DFT results

AgBiF₄ in P4/mmm, no. 123, Zr-for-Bi substitution (ZrBi), growth conditions giving the lowest defect formation energy by r²SCAN with HSE06 band edges (remark: further charges may be stable) => E_f(q = +1, E_F = E_VBM) -0.88 eV
Cs₃U₂S₇ in C2/m, no. 12 by r²SCAN+rVV10 => computed energy band gap 0.72 eV
BaCaEuSb₂ in Cmc2₁, no. 36 by r²SCAN+U => Curie-Weiss temperature θ_CW 8.2 K
Sc4RhIr2 in R-3m, 193Ir Mössbauer spectrum by r2SCAN => iridium quadrupole splitting Δ -0.36 mm/s, Ir-site V_zz -2.37 ×10²¹ V/m², η_Q(Ir) 0.00
Zn₄P₆ON₁₂ in I4̄3m, no. 217, Zn antisite on the N site (ZnN) by r²SCAN with HSE06 band edges (remark: further charges may be stable) => (+3/+1) thermodynamic transition level above the valence band edge 2.09 eV, (+3/+1) thermodynamic transition level below the conduction band edge 2.54 eV, (−1/−3) thermodynamic transition level below the conduction band edge 0.01 eV
Hf₂TlC MAX phase, n-type carriers by HSE06 + SOC => Seebeck coefficient S at T = 900 K and doping concentration 1e+18 cm⁻³ 8 uV/K, Seebeck coefficient S at T = 900 K and doping concentration 1e+19 cm⁻³ 8 uV/K, Seebeck coefficient S at T = 900 K and doping concentration 1e+20 cm⁻³ 8 uV/K, Seebeck coefficient S at T = 900 K and doping concentration 1e+21 cm⁻³ 5 uV/K
PdS₂/BiTeI heterobilayer by r²SCAN+rVV10 with HSE06 band edges (remark: this method failed a lab check: barrier for holes) => VBO (bottom layer − the top layer) -0.134 eV
AgBiCr₂O₈ in I4̄, no. 82, Sn-for-Bi substitution (SnBi), reservoirs: phases into which the host would decompose by r²SCAN with HSE06 band edges (remark: further charges may be stable; By its imaginary polar vibration the perfect crystal would distort at 0 K, and these numbers are for the undistorted form) => E_form (E_F at midgap) 1.59 eV